* HCl adsorbed on hydroxylated rutile SnO2(110), with 4.7 terminal OH and 4.7 bridging OH per nm², coverage 0.78 per nm², reacted: split into Cl (unbound) and H (on O), 1 Cl-H bond opened: ωB97M-V//r2SCAN+rVV10 (remark: not checked against measurements; depends on the slab's thickness; other products may be lower) reaction energy for chemisorption from the gas, with reaction at the surface (negative = exothermic) -0.72 eV
* SiMe2Cl2 adsorbed on bare Ge(100), with buckled dimers (p(2×2)), coverage 0.78 per nm², reacted: split into SiC2H6Cl (on Ge) and Cl (on Ge), 1 Si-Cl bond opened: RPBE-D3//r2SCAN+rVV10 (remark: the same calculation in r2SCAN+rVV10 missed its lab check; other products may be lower) reaction energy for chemisorption from the gas, with reaction at the surface (negative = exothermic) -1.29 eV